Al3BiTe6 (C2) / r2SCAN+rVV10 / net magnetic moment μ 0.0 Bohr magnetons per atom
AlBe3Ni8Si4(10-11) surface (R3), non-spin-polarized / r²SCAN / surface energy γ 2.3 J/m²